DFT results

one-shot HSE06 on r²SCAN+rVV10 orbitals and geometries gives a free-standing (011) film of 8 cation layers cut from polar orthorhombic (Pca21) Hf0.5Zr0.5O2 (polar axis c, Hf and Zr in alternate planes, at -3% biaxial strain, bare) (remark: not checked against measurements) a relative energy of the identically strained bulk counterpart (unstrained monoclinic P21/c bulk taken as zero) of 141.1 meV per cation.